Within r2SCAN+rVV10, Sr$_{3}$SnSe$_{3}$S (R3m) is found to have a shear modulus of 25 GPa and a Young's modulus of 63 GPa.
Within r2SCAN+U, K$_{2}$TiCl$_{4}$ (C2/c) is found to have a shear modulus of 7 GPa and a Young's modulus of 18 GPa.
Within r2SCAN meta-GGA, NaCrSnO$_{4}$ (Pmc2$_{1}$) is found to have a shear modulus of 86 GPa and a Young's modulus of 216 GPa.
Er$_{2}$Mg$_{11}$Si (P4/nmm) was studied in r2SCAN meta-GGA, where its shear modulus equals 21 GPa and its Young's modulus equals 56 GPa.
Within r2SCAN meta-GGA, CuAu$_{4}$Be (P4/mmm) is found to have a shear modulus of 27 GPa and a Young's modulus of 76 GPa.
Within DFT (PBEsol), HfZrPd (P4/nmm) is found to have a shear modulus of 56 GPa and a Young's modulus of 147 GPa.
CsK$_{2}$ (Fd$\bar{3}$m) was studied in DFT (PBEsol), where its shear modulus equals 2 GPa and its Young's modulus equals 4 GPa.
Within r2SCAN meta-GGA, ordered Hf$_{0.5}$Ti$_{0.5}$B$_{2}$ (P6/mmm) is found to have a shear modulus of 259 GPa and a Young's modulus of 582 GPa.